Computed values

In6GaTe4Se3 (Cm, no. 8), S_Se (site 3 of 3), 1 of 9 replaced | DFT (PBEsol) | lattice parameter along the a axis 7.332 angstrom | b-axis lattice constant 4.218 angstrom | length of lattice vector c 24.06 angstrom | average bond length at the dopant site (6 nearest neighbors) 2.785 angstrom | per-atom volume change ΔV/V0 -0.497 %
Ru4Cu3O12 (Im-3), Sn substituting for Ru, 12.5% Sn | r2SCAN meta-GGA | lattice parameter along the a axis 7.341 angstrom | average bond length at the dopant site (6 nearest neighbors) 2.024 angstrom | per-atom volume change ΔV/V0 1.439 %
ordered In0.2Ga0.6Al0.2Sb (Cm, no. 8) | PET-OMat-S (machine-learned potential) (remark: without LO-TO splitting) | top zone-centre optical mode 301 1/cm
Fe3SnC (Pm-3m), Pb substituting for Sn, 1 in 8 | PBEsol+DMFT | largest long-lived d-shell local moment in the paramagnetic state 0.978 Bohr magnetons | largest unscreened (instantaneous) d-shell local moment 1.974 Bohr magnetons
Sc2Rh4ZnGe (C2/m, no. 12) | HISS | calculated bandgap 0.00 eV
YbHgSn (P63mc, no. 186), (11-20) surface, 9.6-Å-thick slab | DFT (PBEsol) (remark: doubtful: the cells may differ in a second way, such as a distortion that only some of them made, so their differences needn't come from the stated change) | electron work function 4.13 eV
Ga2S2Se (I41md, no. 109), neutral v_Ga, cell size N_atoms = 40 | HSE06 hybrid DFT | mean outward relaxation of the nearest neighbours around the defect -0.434 angstrom | maximum host-atom displacement Δr_max 1.091 angstrom
Rb3NiO2, (100)-oriented slab, approximately 9 Å thick, with K on the outermost Rb sites | HSE06 hybrid DFT | electron affinity 1.31 eV